With HISS, we obtain for H_i near the a-Al₂O₃/a-InGaZn₄O₇ interface (4.4 Å into the amorphous InGaZn4O7 from interface 2, bonded to 1 O at charge +1, bonded to 1 In + 1 Zn at charge -1) (remark: one site in one model; shallow levels aren't counted) a stable charge q between the valence and conduction band edges of a-InGaZn₄O₇ of 1 e.
With r2SCAN meta-GGA, we obtain for defect complex of an oxygen vacancy and an added fluorine atom near the a-HfO₂/a-InGaZn₄O₇ heterointerface (0.1 Å into the amorphous InGaZn4O7 from interface 2) (remark: one site in one model; shallow levels aren't counted) a stable charge q between the valence and conduction band edges of a-InGaZn₄O₇ of 1 e.